r²SCAN predicts that Ba2CaMg2O16Si4Sr3 (#156) has a shortest Si–O distance of 1.60 Å, a shortest Mg–O distance of 2.06 Å, a shortest Ca–O distance of 2.26 Å, a shortest Sr–O distance of 2.34 Å and a shortest Ba–O distance of 2.77 Å.
r2SCAN+rVV10 predicts that BiLa2Mg (#123) has a nearest-neighbour La–La distance of 3.44 Å, a shortest La–Bi distance of 3.45 Å and a shortest La–Mg distance of 3.49 Å.
r2SCAN+U gives CaNiO3 (#186) a shortest Ni–O distance of 1.84 Å and a shortest Ca–O distance of 2.42 Å.
r2SCAN+rVV10 predicts that C6H6IKO4S (P21/c) has a shortest H–O distance of 0.96 Å, a shortest H–C distance of 1.08 Å, a nearest-neighbour C–C distance of 1.39 Å, a shortest O–S distance of 1.46 Å, a shortest C–I distance of 2.11 Å and a shortest K–O distance of 2.67 Å.
r²SCAN predicts that Al2BaH8 (#166) has a shortest Al–H distance of 1.61 Å and a shortest Ba–H distance of 2.64 Å.
r²SCAN gives Ti5Mn4Ir (P4/mmm) a shortest Ti–Mn distance of 2.56 Å and a shortest Ti–Ir distance of 2.68 Å.
r²SCAN predicts that LaNi2P2 (#129) has a shortest Ni–P distance of 2.28 Å and a shortest La–P distance of 3.08 Å.
r²SCAN gives B6Ni20V3 (#225) a shortest Ni–B distance of 2.04 Å and a shortest V–Ni distance of 2.36 Å.
r2SCAN+rVV10 predicts that CsCrP2Se7 (C2) has a shortest P–Se distance of 2.18 Å, a shortest Cr–Se distance of 2.54 Å and a shortest Cs–Se distance of 3.59 Å.
r²SCAN gives NiRhSi4 (#166) a shortest Ni–Si distance of 2.33 Å and a shortest Rh–Si distance of 2.41 Å.
r²SCAN predicts that CoRbRhSe3 (#11) has a shortest Co–Se distance of 2.36 Å, a shortest Rh–Se distance of 2.47 Å and a shortest Rb–Se distance of 3.43 Å.
r²SCAN predicts that CuSi2SrZn (#119) has a nearest-neighbour Si–Si distance of 2.41 Å, a shortest Cu–Si distance of 2.49 Å, a shortest Zn–Si distance of 2.49 Å and a shortest Sr–Si distance of 3.21 Å.
r²SCAN predicts that Fe4Ni8Y (#139) has a nearest-neighbour Fe–Fe distance of 2.34 Å, a shortest Fe–Ni distance of 2.39 Å, a nearest-neighbour Ni–Ni distance of 2.42 Å and a shortest Y–Ni distance of 2.94 Å.
r2SCAN+rVV10 predicts that C12H10N2O3 (#2) has a shortest C–H distance of 1.08 Å, a shortest C–O distance of 1.23 Å, a shortest O–N distance of 1.23 Å, a shortest C–N distance of 1.35 Å and a nearest-neighbour C–C distance of 1.38 Å.
r²SCAN predicts that MoTi (#65) has a shortest Ti–Mo distance of 2.66 Å.
r²SCAN gives Au2HfPd2 (#12) a shortest Hf–Pd distance of 2.78 Å and a shortest Pd–Au distance of 2.84 Å.
r2SCAN+rVV10 gives Br6InMgRb (#163) a shortest Mg–Br distance of 2.67 Å, a shortest In–Br distance of 2.69 Å and a shortest Rb–Br distance of 3.37 Å.
r²SCAN gives Ho5P12Ru19 (#189) a shortest Ru–P distance of 2.26 Å, a shortest Ho–P distance of 2.96 Å and a shortest Ho–Ru distance of 3.02 Å.
r2SCAN+U predicts that BiMgNi2O6 (#146) has a shortest Ni–O distance of 1.99 Å, a shortest Mg–O distance of 2.05 Å and a shortest Bi–O distance of 2.09 Å.
r²SCAN predicts that Sc2V4Fe3C3 (C2/c) has a shortest V–C distance of 1.98 Å, a shortest Sc–C distance of 2.32 Å and a nearest-neighbour Fe–Fe distance of 2.56 Å.
r²SCAN gives GeLa2Pd4Si3 (#115) a shortest Pd–Si distance of 2.46 Å, a shortest Pd–Ge distance of 2.51 Å and a shortest La–Ge distance of 3.26 Å.
r²SCAN predicts that Mg4Zn3 (#191) has a nearest-neighbour Zn–Zn distance of 2.57 Å and a nearest-neighbour Mg–Mg distance of 2.80 Å.
r²SCAN predicts that Np3O12PtTl2 (#166) has a shortest Pt–O distance of 1.98 Å, a shortest Np–O distance of 1.99 Å and a shortest Tl–O distance of 3.11 Å.
r²SCAN predicts that GaLaY (#129) has a shortest Y–Ga distance of 3.05 Å and a shortest La–Ga distance of 3.13 Å.